Crystal; Case; Theory; Remark; Result
S in place of Si at the WSi₂(110) (tetragonal) / TiN(111) (N-terminated) coincidence interface; one impurity atom per 0.71 nm², near-coincidence match of 4:9 surface cells, in-plane rotation 0.2°, misfit accommodated by straining TiN 1.2% and 0.4%; RPBE; "not checked against measurements; an idealized interface, with no sites tried inside the TiN"; lowest segregation energy, referenced to a substitutional site in bulk WSi₂ (negative values favour segregation) -1.62 eV
Ta-for-Si substitution at the (112)[11̄0] symmetric tilt grain boundary in WSi₂ with the C11b structure; area per solute atom of 0.82 nm²; r²SCAN; "not checked against measurements; the solute relaxes over 1 Å off that site"; lowest segregation energy, referenced to a substitutional site in bulk WSi₂ (negative values favour segregation) -2.39 eV
substitutional Ru on W sites at the WSi₂(110)/TaN(0001) interface (tetragonal WSi₂, Ta-terminated WC-type TaN); substituting on the most open W site, one solute atom per 0.71 nm², matched at 4:9 surface cells, rotated by 0.2°, TaN strained by 3.1% and 2.3%; r²SCAN; "not checked against measurements; an idealized interface, with no sites tried inside the TaN"; energy of the segregated solute minus that of the solute on a substitutional site in bulk WSi₂ -1.65 eV